Relaxed structures from a DFT study of Ga on Si's site at the perfect screw dislocation in Si (Fd-3m)

They can include metastable forms and reference structures, such as a clean host or a free molecule. Learned potentials proposed many of the starting structures, and made any amorphous part.

The defect in the dipole's cell (GaSi575, charge -1), relaxed in r2SCAN:
576
Lattice="20.3435 -18.8596 1.9249 19.8426 18.8596 -1.9245 0 0 15.3992" pbc="T T T"
Si 28.891 9.813 -0.956
Si 13.285 8.967 -0.688
Si 26.656 9.072 -0.733
Si 13.278 6.611 -0.624
Si 15.504 9.773 -0.551
Si 24.413 13.007 -0.573
Si 17.762 5.876 -0.459
Si 24.439 5.926 -0.531
Si 19.973 9.039 -0.491
Si 22.195 9.844 -0.534
Si 15.504 12.13 -0.518
Si 22.189 12.202 -0.483
Si 19.981 6.682 -0.449
Si 17.722 12.933 -0.443
Si 17.791 3.522 -0.319
Si 17.702 15.288 -0.312
Si 19.913 16.104 -0.29
Si 13.57 -0.453 0.05
Si 15.734 0.365 -0.028
Si 39.062 0.387 0.01
Si 19.852 18.455 -0.044
Si 5.595 0.442 0.081
Si 28.787 0.537 0.286
Si 24.652 -3.497 0.397
Si 13.505 -2.813 0.359
Si 5.484 2.787 0.358
Si 34.526 3.472 0.388
Si 26.87 -2.688 0.54
Si 32.309 2.649 0.511
Si 11.32 -3.703 0.643
Si 7.716 3.511 0.608
Si 11.308 -6.022 0.718
Si 7.708 5.887 0.703
Si 29.144 -6.669 0.84
Si 30.016 6.67 0.845
Si 30.023 9.029 0.92
Si 9.056 -6.687 1.043
Si 9.926 9.018 0.972
Si 9.923 6.654 1.05
Si 31.359 -5.901 1.186
Si 27.751 3.685 1.246
Si 27.764 6.004 1.171
Si 12.162 9.762 1.192
Si 25.546 9.847 1.24
Si 31.352 -3.526 1.282
Si 14.408 5.846 1.347
Si 25.546 12.211 1.301
Si 6.763 -2.665 1.379
Si 12.202 2.679 1.351
Si 16.631 6.645 1.44
Si 23.323 6.706 1.406
Si 16.626 9.002 1.391
Si 23.318 9.063 1.374
Si 18.846 9.806 1.433
Si 14.38 12.914 1.394
Si 4.545 -3.489 1.501
Si 33.584 -2.802 1.531
Si 25.566 2.794 1.53
Si 14.423 3.488 1.493
Si 21.104 5.902 1.483
Si 18.838 12.161 1.477
Si 21.056 12.967 1.466
Si 10.285 -0.55 1.603
Si 18.915 2.734 1.639
Si 21.126 3.546 1.616
Si 21.029 15.32 1.606
Si 33.475 -0.457 1.809
Si 25.499 0.435 1.84
Si 23.335 -0.383 1.918
Si 2.201 0.409 1.912
Si 12.404 0.354 1.883
Si 18.988 0.384 1.904
Si 35.7 0.361 1.909
Si 16.781 -0.432 1.955
Si 6.675 -0.339 2.028
Si 19.16 -16.121 2.178
Si 21.375 -15.313 2.212
Si 21.277 -3.549 2.209
Si 16.832 -2.785 2.186
Si 21.342 -12.965 2.322
Si 21.302 -5.904 2.343
Si 14.62 -3.591 2.29
Si 23.486 -2.726 2.255
Si 35.659 2.705 2.263
Si 4.36 3.577 2.285
Si 16.888 -12.214 2.366
Si 23.557 -12.141 2.406
Si 16.874 -9.852 2.439
Si 23.582 -9.778 2.433
Si 19.083 -9.054 2.395
Si 19.079 -6.709 2.353
Si 14.634 -5.946 2.419
Si 14.666 -13.023 2.462
Si 25.792 -6.628 2.514
Si 10.155 -2.774 2.511
Si 12.415 -9.092 2.621
Si 25.797 -8.985 2.589
Si 12.419 -6.743 2.63
Si 28.042 -3.494 2.585
Si 31.154 3.481 2.556
Si 28.027 -5.862 2.704
Si 8.811 2.869 2.655
Si 31.154 5.846 2.695
Si 28.803 0.561 2.808
Si 8.71 0.563 2.931
Si 28.892 9.827 2.9
Si 7.935 -5.869 3.035
Si 11.057 5.851 3.044
Si 32.509 -6.747 3.109
Si 28.906 2.866 3.085
Si 26.662 9.072 3.145
Si 7.947 -3.499 3.154
Si 30.249 -2.77 3.229
Si 11.06 3.484 3.183
Si 13.282 6.637 3.231
Si 26.662 6.715 3.157
Si 13.278 8.999 3.168
Si 24.439 5.931 3.329
Si 15.505 9.782 3.3
Si 22.191 9.836 3.313
Si 15.498 12.138 3.331
Si 24.41 12.995 3.265
Si 34.713 -3.59 3.449
Si 17.756 5.868 3.388
Si 19.976 6.676 3.397
Si 19.97 9.032 3.355
Si 22.188 12.194 3.364
Si 17.717 12.941 3.409
Si 3.397 -2.723 3.485
Si 15.563 2.699 3.475
Si 17.779 3.512 3.526
Si 24.455 3.576 3.454
Si 17.694 15.298 3.542
Si 36.925 -2.784 3.553
Si 22.245 2.766 3.563
Si 19.905 16.108 3.565
Si 26.768 -0.342 3.712
Si 3.243 -0.384 3.825
Si 36.876 -0.43 3.783
Si 15.605 0.357 3.829
Si 22.29 0.416 3.831
Si 39.083 0.386 3.835
Si 19.832 18.459 3.83
Si 13.38 -0.459 3.931
Si 20.101 -0.404 3.859
Si 5.407 0.436 3.9
Si 32.499 0.357 3.857
Si 22.498 -16.105 4.105
Si 18.034 -15.341 4.137
Si 17.946 -3.562 4.133
Si 20.162 -2.755 4.104
Si 30.381 -0.548 4.137
Si 24.635 -3.49 4.242
Si 13.49 -2.804 4.208
Si 5.472 2.796 4.21
Si 18.01 -12.983 4.271
Si 24.682 -12.927 4.33
Si 20.23 -12.173 4.257
Si 20.206 -9.812 4.308
Si 22.438 -9.022 4.341
Si 15.756 -6.727 4.334
Si 22.435 -6.662 4.295
Si 17.971 -5.912 4.259
Si 34.521 3.489 4.25
Si 13.54 -12.242 4.433
Si 15.743 -9.086 4.368
Si 24.658 -5.853 4.393
Si 26.854 -2.667 4.361
Si 32.3 2.681 4.39
Si 26.907 -12.149 4.507
Si 13.529 -9.888 4.508
Si 26.922 -9.793 4.524
Si 11.258 -3.527 4.458
Si 7.657 3.686 4.495
Si 11.267 -5.902 4.554
Si 7.668 6.005 4.569
Si 29.149 -6.684 4.694
Si 30.019 6.651 4.687
Si 29.147 -9.043 4.772
Si 9.934 9.026 4.826
Si 30.014 9.014 4.767
Si 9.051 -6.669 4.902
Si 9.921 6.668 4.896
Si 31.4 -6.02 5.021
Si 27.804 5.883 5.035
Si 31.413 -3.701 5.095
Si 27.811 3.508 5.131
Si 12.162 9.778 5.072
Si 25.529 9.87 5.088
Si 6.773 -2.697 5.199
Si 12.213 2.65 5.228
Si 14.408 5.834 5.194
Si 16.628 9 5.238
Si 23.311 9.065 5.224
Si 25.531 12.224 5.155
Si 4.553 -3.509 5.339
Si 14.432 3.472 5.346
Si 21.096 5.906 5.332
Si 16.631 6.641 5.29
Si 23.314 6.708 5.257
Si 18.85 9.805 5.281
Si 18.843 12.163 5.322
Si 14.383 12.915 5.254
Si 21.064 12.971 5.313
Si 33.598 -2.811 5.38
Si 25.579 2.785 5.381
Si 8.691 0.532 5.452
Si 18.906 2.737 5.485
Si 21.117 3.551 5.463
Si 21.04 15.328 5.45
Si 33.665 -0.452 5.69
Si 6.572 -0.373 5.732
Si 18.967 0.385 5.731
Si 25.688 0.44 5.658
Si 16.775 -0.429 5.761
Si 23.462 -0.376 5.76
Si 2.197 0.415 5.806
Si 35.83 0.363 5.768
Si 12.301 0.324 5.877
Si 19.166 -16.123 6.023
Si 21.379 -15.313 6.047
Si 16.821 -2.777 6.03
Si 14.613 -3.593 6.136
Si 21.287 -3.533 6.063
Si 23.503 -2.718 6.114
Si 35.678 2.704 6.106
Si 4.357 3.576 6.141
Si 21.35 -12.955 6.174
Si 16.886 -12.21 6.223
Si 19.104 -9.053 6.237
Si 19.09 -6.695 6.191
Si 21.311 -5.89 6.199
Si 14.664 -13.012 6.323
Si 23.57 -12.153 6.256
Si 16.878 -9.852 6.274
Si 23.56 -9.795 6.284
Si 14.631 -5.949 6.261
Si 12.399 -9.091 6.448
Si 25.79 -9.017 6.42
Si 12.407 -6.732 6.433
Si 25.784 -6.654 6.357
Si 28.008 -3.501 6.406
Si 8.821 2.755 6.362
Si 31.124 3.482 6.435
Si 28.009 -5.868 6.545
Si 10.163 -2.883 6.504
Si 31.136 5.851 6.553
Si 30.36 -0.579 6.658
Si 28.883 9.813 6.744
Si 10.266 -0.577 6.781
Si 7.917 -5.863 6.894
Si 30.256 -2.885 6.934
Si 11.042 5.847 6.887
Si 32.504 -6.726 7.008
Si 7.916 -3.498 7.033
Si 11.029 3.479 7.005
Si 26.652 6.724 6.959
Si 13.289 8.966 7.011
Si 26.651 9.072 6.967
Si 28.916 2.756 7.078
Si 13.279 6.611 7.075
Si 15.507 9.773 7.148
Si 24.412 13.008 7.126
Si 17.763 5.877 7.24
Si 24.437 5.925 7.169
Si 19.973 9.04 7.208
Si 22.195 9.844 7.166
Si 15.505 12.131 7.181
Si 22.189 12.203 7.217
Si 34.71 -3.591 7.305
Si 3.416 -2.723 7.324
Si 15.578 2.712 7.334
Si 24.449 3.57 7.299
Si 19.981 6.683 7.251
Si 17.723 12.934 7.256
Si 36.919 -2.782 7.414
Si 22.237 2.765 7.403
Si 17.79 3.523 7.381
Si 17.702 15.288 7.387
Si 19.913 16.105 7.409
Si 32.395 0.323 7.562
Si 22.287 0.412 7.634
Si 13.568 -0.451 7.749
Si 3.373 -0.381 7.677
Si 20.08 -0.404 7.685
Si 26.664 -0.373 7.706
Si 36.874 -0.432 7.682
Si 15.731 0.372 7.672
Si 39.063 0.388 7.709
Si 19.852 18.456 7.655
Si 5.596 0.442 7.78
Si 22.488 -16.09 7.962
Si 18.044 -15.336 7.983
Si 17.94 -3.564 7.973
Si 20.153 -2.755 7.95
Si 28.783 0.532 7.986
Si 18.015 -12.981 8.123
Si 20.234 -12.178 8.112
Si 22.434 -6.665 8.149
Si 17.966 -5.921 8.106
Si 24.642 -3.507 8.096
Si 13.502 -2.81 8.059
Si 5.485 2.787 8.058
Si 34.528 3.472 8.089
Si 24.686 -12.927 8.195
Si 20.219 -9.821 8.156
Si 15.752 -9.083 8.215
Si 22.443 -9.022 8.199
Si 15.746 -6.725 8.184
Si 24.658 -5.866 8.242
Si 26.864 -2.697 8.239
Si 32.309 2.649 8.21
Si 13.526 -12.23 8.287
Si 13.522 -9.865 8.348
Si 11.317 -3.702 8.343
Si 7.717 3.51 8.307
Si 26.902 -12.128 8.405
Si 26.906 -9.777 8.397
Si 11.305 -6.021 8.418
Si 7.709 5.886 8.403
Si 29.144 -6.67 8.539
Si 30.014 6.669 8.546
Si 29.144 -9.035 8.618
Si 30.016 9.028 8.618
Si 9.053 -6.687 8.743
Si 9.925 6.654 8.75
Si 9.931 9.018 8.669
Si 31.359 -5.901 8.886
Si 27.75 3.684 8.946
Si 27.763 6.003 8.871
Si 12.165 9.761 8.89
Si 25.544 9.848 8.941
Si 31.352 -3.526 8.981
Si 14.408 5.847 9.048
Si 25.545 12.213 9.002
Si 6.763 -2.664 9.079
Si 12.203 2.68 9.051
Si 16.632 6.646 9.14
Si 23.323 6.707 9.106
Si 16.627 9.003 9.091
Si 23.317 9.064 9.074
Si 18.847 9.807 9.133
Si 14.381 12.912 9.094
Si 4.545 -3.488 9.201
Si 33.583 -2.802 9.231
Si 25.565 2.793 9.229
Si 14.423 3.49 9.194
Si 21.104 5.903 9.183
Si 18.839 12.162 9.176
Si 21.057 12.968 9.166
Si 10.284 -0.549 9.303
Si 18.915 2.736 9.339
Si 21.126 3.547 9.316
Si 21.029 15.322 9.306
Si 33.475 -0.458 9.509
Si 25.498 0.434 9.54
Si 23.334 -0.384 9.617
Si 2.201 0.411 9.602
Si 12.403 0.356 9.584
Si 18.988 0.385 9.605
Si 35.699 0.361 9.61
Si 16.778 -0.425 9.652
Si 6.675 -0.339 9.728
Si 19.159 -16.119 9.881
Si 21.37 -15.303 9.903
Si 21.276 -3.543 9.909
Si 16.828 -2.776 9.882
Si 21.344 -12.947 10.038
Si 19.085 -6.702 10.039
Si 14.618 -3.589 9.989
Si 23.486 -2.726 9.956
Si 35.659 2.705 9.964
Si 4.36 3.578 9.984
Si 16.884 -12.218 10.074
Si 23.564 -12.146 10.11
Si 16.875 -9.859 10.124
Si 23.561 -9.787 10.146
Si 19.101 -9.061 10.076
Si 14.631 -5.944 10.12
Si 21.305 -5.898 10.051
Si 14.66 -13.023 10.163
Si 25.788 -6.629 10.215
Si 10.154 -2.773 10.211
Si 12.405 -9.092 10.318
Si 25.784 -8.985 10.279
Si 12.415 -6.743 10.329
Si 28.039 -3.496 10.284
Si 31.154 3.48 10.255
Si 28.026 -5.864 10.403
Si 8.811 2.869 10.355
Si 31.154 5.846 10.394
Si 28.802 0.56 10.508
Si 8.709 0.563 10.631
Si 28.892 9.827 10.6
Si 7.934 -5.867 10.736
Si 11.057 5.852 10.744
Si 32.509 -6.748 10.809
Si 28.906 2.865 10.784
Si 26.662 9.072 10.845
Si 7.946 -3.498 10.854
Si 30.247 -2.772 10.928
Si 11.059 3.485 10.883
Si 13.282 6.637 10.932
Si 26.662 6.715 10.857
Si 13.278 8.999 10.868
Si 24.439 5.931 11.028
Si 15.505 9.781 11
Si 22.192 9.837 11.014
Si 15.498 12.138 11.031
Si 24.409 12.998 10.965
Si 34.712 -3.592 11.148
Si 17.756 5.869 11.088
Si 19.976 6.676 11.097
Si 19.971 9.033 11.056
Si 22.187 12.195 11.064
Si 17.717 12.941 11.109
Si 3.395 -2.719 11.184
Si 15.563 2.699 11.176
Si 17.779 3.512 11.226
Si 24.455 3.576 11.154
Si 17.694 15.297 11.241
Si 36.925 -2.786 11.252
Si 22.245 2.766 11.263
Si 19.905 16.108 11.265
Si 26.768 -0.342 11.411
Si 3.241 -0.379 11.522
Si 36.875 -0.433 11.482
Si 15.605 0.357 11.53
Si 22.29 0.416 11.531
Si 39.081 0.385 11.534
Si 19.832 18.458 11.53
Si 13.38 -0.459 11.631
Si 20.101 -0.405 11.559
Si 5.406 0.438 11.6
Si 32.498 0.355 11.557
Si 22.497 -16.103 11.797
Si 18.033 -15.341 11.84
Si 17.946 -3.561 11.818
Si 20.162 -2.756 11.806
Si 30.379 -0.549 11.836
Si 24.634 -3.49 11.943
Si 13.491 -2.804 11.909
Si 5.47 2.797 11.91
Si 18.01 -12.984 11.979
Si 24.683 -12.927 12.04
Si 20.23 -12.173 11.975
Si 20.206 -9.812 12.007
Si 15.756 -6.728 12.03
Si 22.435 -6.662 12.003
Si 17.971 -5.91 11.954
Si 34.521 3.489 11.951
Si 13.54 -12.243 12.135
Si 15.744 -9.087 12.062
Si 22.438 -9.022 12.06
Si 24.658 -5.853 12.096
Si 26.854 -2.667 12.061
Si 32.3 2.68 12.089
Si 26.908 -12.148 12.206
Si 13.529 -9.888 12.193
Si 26.921 -9.793 12.215
Si 11.259 -3.527 12.158
Si 7.655 3.687 12.194
Si 11.266 -5.902 12.254
Si 7.667 6.007 12.27
Si 29.148 -6.685 12.393
Si 30.021 6.651 12.387
Si 29.147 -9.043 12.462
Si 9.931 9.027 12.523
Si 30.02 9.015 12.463
Si 9.051 -6.669 12.601
Si 9.92 6.669 12.595
Si 31.4 -6.022 12.719
Si 27.805 5.884 12.734
Si 31.411 -3.704 12.794
Si 27.812 3.509 12.831
Si 12.16 9.778 12.77
Si 25.531 9.871 12.788
Si 6.773 -2.696 12.899
Si 12.212 2.65 12.928
Si 14.408 5.833 12.895
Si 16.627 9 12.939
Si 23.313 9.065 12.925
Si 25.532 12.225 12.854
Si 4.552 -3.505 13.038
Si 14.432 3.471 13.047
Si 21.096 5.906 13.032
Si 16.631 6.641 12.99
Si 23.314 6.708 12.957
Si 18.849 9.805 12.981
Si 18.843 12.163 13.022
Si 14.382 12.913 12.954
Si 21.063 12.971 13.013
Si 33.595 -2.815 13.078
Si 25.58 2.786 13.08
Si 8.69 0.533 13.153
Si 18.906 2.735 13.185
Si 21.117 3.551 13.163
Si 21.04 15.328 13.151
Si 33.661 -0.458 13.389
Si 6.571 -0.371 13.432
Si 18.968 0.383 13.431
Si 25.689 0.442 13.357
Si 16.777 -0.436 13.459
Si 23.463 -0.375 13.459
Si 2.197 0.415 13.507
Si 35.825 0.354 13.467
Si 12.301 0.324 13.577
Si 19.166 -16.125 13.726
Si 21.383 -15.322 13.738
Si 16.826 -2.786 13.727
Si 14.616 -3.596 13.834
Si 21.289 -3.538 13.764
Si 23.504 -2.717 13.815
Si 35.671 2.691 13.806
Si 4.355 3.578 13.84
Si 21.348 -12.975 13.888
Si 16.891 -12.205 13.931
Si 19.09 -9.039 13.917
Si 19.083 -6.697 13.876
Si 21.309 -5.895 13.907
Si 14.67 -13.012 14.023
Si 23.563 -12.147 13.96
Si 16.881 -9.843 13.96
Si 23.577 -9.787 14
Si 14.634 -5.951 13.961
Si 12.408 -9.092 14.144
Si 25.801 -9.018 14.112
Si 12.41 -6.734 14.131
Si 25.786 -6.653 14.06
Si 28.009 -3.5 14.106
Si 8.82 2.756 14.061
Si 31.126 3.483 14.134
Si 28.01 -5.867 14.245
Si 10.164 -2.883 14.204
Si 31.14 5.853 14.253
Si 30.36 -0.578 14.358
Si 10.266 -0.577 14.48
Si 7.918 -5.863 14.594
Si 30.257 -2.885 14.633
Si 11.04 5.847 14.586
Si 32.503 -6.727 14.707
Si 7.917 -3.498 14.733
Si 11.028 3.479 14.705
Si 26.654 6.724 14.659
Si 28.919 2.759 14.777
Si 34.709 -3.593 15.004
Si 3.415 -2.722 15.025
Si 15.58 2.706 15.034
Si 24.45 3.571 14.999
Si 36.919 -2.784 15.114
Si 22.238 2.765 15.103
Si 32.394 0.323 15.261
Si 22.287 0.412 15.334
Si 3.372 -0.379 15.38
Si 20.081 -0.407 15.385
Si 26.669 -0.366 15.405
Si 36.873 -0.435 15.382
Si 22.487 -16.092 15.662
Si 18.031 -15.345 15.683
Si 17.943 -3.573 15.673
Si 20.154 -2.758 15.65
Si 18.025 -12.999 15.821
Si 20.232 -12.201 15.807
Si 22.455 -6.668 15.85
Si 17.973 -5.929 15.806
Si 24.684 -12.925 15.895
Ga 20.225 -9.823 15.855
Si 15.762 -9.086 15.914
Si 22.466 -9.012 15.904
Si 15.75 -6.728 15.883
Si 24.663 -5.85 15.942
Si 13.53 -12.229 15.987
Si 13.532 -9.864 16.047
Si 26.9 -12.126 16.105
Si 26.908 -9.775 16.096
Si 29.144 -9.034 16.317
